First-principles data

We ran DFT (r2SCAN) on Rh4PdSi2 [R-3m] and found that its formation energy is -0.5 eV/atom.

We ran DFT (r2SCAN) on CdKFBrCl [Cm] and found that its mean electron effective mass is 0.45 m_e.

We ran DFT (r2SCAN) on TiAgZn2 [Fm-3m] and found that its volume is 15 Å³/atom.

When ordered Ta0.5Nb0.5Ni2 [P-3m1] is calculated with PET-OMat-S (machine-learned potential), the bulk modulus is 208 GPa.

We ran LC-ωPBE on TiAl2MnO6 [R3] (biaxial ε∥ = -1%, (0001) plane) (remark: not the ground state) and found that its largest spin moment on one atom is 4.295 μB.

We ran DFT (r2SCAN) on AgZn2S4 [Fd-3m] and found that its formation energy is -0.2 eV/atom.

We ran TASK on TlY2CsTe4 [P-6m2] (biaxial ε∥ = -1.2%, (0001) plane) and found that its calculated smallest direct gap is 3.065 eV.

We ran DFT (LDA) on Ir2Cr [C2/m] and found that its density of states within about 0.2 eV of the Fermi level is 0.933 states/eV per atom.

When Au2CaSiSe4 [I222] is calculated with DFT (r2SCAN), the mean electron effective mass is 0.27 m_e.

When SnCo8 [I4/mmm] (spin polarization neglected) is calculated with WC, the density of states within about 0.4 eV of the Fermi level is 2.221 states/eV per atom.

We ran DFT (r2SCAN) on Ag2KRbCl6 [P-1] (under an applied pressure of 4 GPa) and found that its longest distance from K to its first shell of neighbours is 3.507 Å and its change in volume is -16.43 %.

When Ba2MoWO8 [I-4] is calculated with TASK, the calculated smallest direct gap is 5.190 eV.